amorphous In-Ga-Zn-O (In:Ga:Zn = 3:1:2), In atom (bonded to 5 O and 1 H; to 6 O without the defect; 2.35 Å from the defect) at an O vacancy holding one H (charge -1; as H on metal; the missing O was bonded to 2 In and 1 Ga; nearest metals Ga at 1.8 Å, In at 2.2 Å, In at 2.4 Å, Ga at 3.4 Å and Zn at 3.5 Å) | r²SCAN (remark: such values missed their lab check, which had only other elements; a learned potential made the glass; it may ionize in a larger cell; metals trap two of the electrons, and in HSE06 such forms are almost never as stable as charge +1) | ¹¹⁵In quadrupole coupling C_Q (eQV_zz/h) -221 MHz | electric field gradient asymmetry parameter 0.15
cubic rocksalt (B1) Al$_{0.83}$Sc$_{0.17}$N with 8.33% gallium substitution on the cation sublattice, stress-free, one quasi-random Al36Sc8Ga4N48 cell | r2SCAN+rVV10 | lattice parameter a 4.141 Å
SiC [P63mc], recoiling Si atom, 4H polytype, on one of the polytype's inequivalent sites, bonded to 4 C, 192-atom cell at 0 K, kicked along [0.71 0.07 -0.78 1], 22° from pointing at a bonded neighbour, on a line that passes 0.7 Å from the C atom 1.8 Å ahead | r2SCAN molecular dynamics (remark: not checked against measurements; run without spin, though a magnetic state lies lower) | total formation energy of the relaxed defects left by a recoil of 67.5 eV 24.60 eV
monoclinic HfO$_{2}$, lanthanum dopant on a hafnium site | r2SCAN with HSE06 band edges + a polaron self-interaction correction (remark: less sure for a partly filled d or f shell; a charge may not be stable; the host's gap may be too narrow; this method missed its lab check) | (+/0) donor level above the valence band 0.68 eV | donor ionization energy (+/0) 5.00 eV | acceptor ionization energy (0/-) 0.79 eV | (0/-) acceptor level below the conduction band 4.89 eV
gas-phase dissociation Mo(cod)(CO) → Mo(cod) + CO, cod: 1,5-cyclooctadiene | PBE0-D3(BJ)//ωB97X-D3(BJ) (remark: not checked against measurements) | bond cleavage energy at 0 K 1.60 eV
WF$_{6}$ on an unpassivated Si$_{0.5}$Ge$_{0.5}$(100) film surface, buckled dimers, primitive (2×2) reconstruction, coverage 0.82 per nm², intact | rev-vdW-DF2//r2SCAN+rVV10 (remark: the same calculation in r2SCAN+rVV10 missed its lab check; its spin isn't that in which it was relaxed; the gap nearly closes, so it's sensitive to the cell and method; one random arrangement of the alloy; at best metastable, as a reacted form is lower in r2SCAN+rVV10) | E$_{ads}$ (negative for stable adsorption) -0.47 eV
the gas-phase dissociative electron attachment e⁻ + BHMeCl → BHMe + Cl⁻ | PBE0-D3(BJ)//ωB97X-D3(BJ) (remark: not checked against measurements) | thermochemical reaction threshold ΔE(0 K) 1.78 eV
dissociation of adsorbed CH$_{3}$CH$_{2}$CH into adsorbed CH$_{3}$CH$_{2}$C and H on Co(0001) | rev-vdW-DF2 (remark: not checked against measurements) | energy change of the surface reaction, each species adsorbed on its own -0.59 eV
surface decomposition of SiF$_{2}$I* to SiFI* + F* on the Si termination of NiSi$_{2}$(111) | rev-vdW-DF2 (remark: this method missed its lab check) | energy barrier for the surface reaction from the adsorbed initial state 0.96 eV
Ta$_{2}$C (tantalum carbide) [P-3m1], molybdenum diffusion via vacancies, on Ta's site, paired with a vacancy of Ta | PBEsol on r2SCAN geometries (remark: the same calculation in r2SCAN missed its lab check) | diffusion activation energy at constant vacancy concentration 3.26 eV
Mn at the coincidence interface of Ru(0001) with Si-terminated 3C-SiC(111), one solute atom per 0.76 nm², matched at 4:3 surface cells, rotated by 30°, SiC strained by 1.4% and 1.4% | RPBE (remark: the same calculation in r2SCAN missed its lab check; an idealized interface, with no sites tried inside the SiC) | Rice-Wang change in cleavage work per impurity atom (negative when embrittling), impurity left on the Ru side of the cleaved interface -0.03 eV
Pt(111) at a terrace loading of 0.9 Cl/nm², etch step *PtCl + *Cl → PtCl2(g) (the Pt is an adatom, and takes Cl from the terrace), 1.07 nm² cell | RPBE//r2SCAN+rVV10 (remark: not checked against measurements; its electronic state is in doubt; the open-shell product is less sure; the saddle may be that of another motion) | overall barrier including desorption (largest rise from any state to a later one) 1.83 eV